First-principles data

compound	case	functional	remark	result
amorphous InGaZnO4 with 6.9 OH per nm²	reaction O-H* + Ru(tmm)(CO)3 → O-Ru(CO)3(tmm·H)* (Ru(tmm)(CO)3 = tricarbonyl(trimethylenemethane)ruthenium), 1.16 nm² cell	r²SCAN+rVV10	not checked against measurements; one patch of a glass that a learned potential made; the slab has a lower form	energy of the adsorbed products relative to the separated reactants -0.78 eV
Re(0001) at a terrace loading of 8.6 F/nm²	etch step *ReO3 + *F → ReO3F(g) (the Re is an adatom, and takes F from the terrace), lateral cell area of 1.05 nm²	rev-vdW-DF2//r²SCAN+rVV10	not checked against measurements	reaction energy to the most stable adsorbed product state found 0.16 eV